{"compound": "gas-phase reaction Ge(NHMe)4 → Ge(NHMe)3 + NHMe", "method": "PBE0-D3(BJ)", "Ge-N bond length to the leaving ligand in the reactant [angstrom]": 1.825, "total WMBO to the leaving ligand": 0.85, "relaxed force constant of the breaking bond [N/m]": 327, "net Bader charge on the leaving group in the reactant [e]": -0.55, "electronic dissociation energy with fragments kept at their geometries in the reactant [kJ mol⁻¹]": 353}
{"compound": "gas-phase reaction Ge(NMe2) → Ge + NMe2", "method": "PBE0-D3(BJ)", "Ge-N bond length to the leaving ligand in the reactant [angstrom]": 1.818, "total WMBO to the leaving ligand": 1.25, "relaxed force constant of the breaking bond [N/m]": 364, "net Bader charge on the leaving group in the reactant [e]": -0.49, "electronic dissociation energy with fragments kept at their geometries in the reactant [kJ mol⁻¹]": 320}
{"compound": "gas-phase reaction GeH(NMe2)3 → GeH(NMe2)2 + NMe2", "method": "PBE0-D3(BJ)", "Ge-N bond length to the leaving ligand in the reactant [angstrom]": 1.831, "total WMBO to the leaving ligand": 0.84, "relaxed force constant of the breaking bond [N/m]": 312, "net Bader charge on the leaving group in the reactant [e]": -0.55, "electronic dissociation energy with fragments kept at their geometries in the reactant [kJ mol⁻¹]": 312}
{"compound": "the gas-phase reaction GeCl3(NCO) → GeCl3 + NCO", "method": "PBE0-D3(BJ)", "Ge-N bond length to the leaving ligand in the reactant [angstrom]": 1.797, "total WMBO to the leaving ligand": 0.78, "relaxed force constant of the breaking bond [N/m]": 345, "net Bader charge on the leaving group in the reactant [e]": -0.58, "electronic dissociation energy with fragments kept at their geometries in the reactant [kJ mol⁻¹]": 384}
{"compound": "gas-phase reaction GeH3(NEt2) → GeH3 + NEt2", "method": "PBE0-D3(BJ)", "Ge-N bond length to the leaving ligand in the reactant [angstrom]": 1.840, "total WMBO to the leaving ligand": 0.88, "relaxed force constant of the breaking bond [N/m]": 317, "net Bader charge on the leaving group in the reactant [e]": -0.52, "electronic dissociation energy with fragments kept at their geometries in the reactant [kJ mol⁻¹]": 302}
{"compound": "the gas-phase reaction GeCl2(NH2Me) → GeCl2 + MeNH2", "method": "PBE0-D3(BJ)", "Ge-N bond length to the leaving ligand in the reactant [angstrom]": 2.154, "total WMBO to the leaving ligand": 0.51, "relaxed force constant of the breaking bond [N/m]": 90, "net Bader charge on the leaving group in the reactant [e]": 0.15, "electronic dissociation energy with fragments kept at their geometries in the reactant [kJ mol⁻¹]": 123}
{"compound": "gas-phase reaction GeH2(NMe3) → GeH2 + NMe3", "method": "PBE0-D3(BJ)", "Ge-N bond length to the leaving ligand in the reactant [angstrom]": 2.159, "total WMBO to the leaving ligand": 0.51, "relaxed force constant of the breaking bond [N/m]": 100, "net Bader charge on the leaving group in the reactant [e]": 0.12, "electronic dissociation energy with fragments kept at their geometries in the reactant [kJ mol⁻¹]": 136}
{"compound": "the gas-phase reaction GeH2(py) → GeH2 + pyridine", "system": "py: pyridine", "method": "PBE0-D3(BJ)", "Ge-N bond length to the leaving ligand in the reactant [angstrom]": 2.130, "total WMBO to the leaving ligand": 0.52, "relaxed force constant of the breaking bond [N/m]": 102, "net Bader charge on the leaving group in the reactant [e]": 0.11, "electronic dissociation energy with fragments kept at their geometries in the reactant [kJ mol⁻¹]": 123}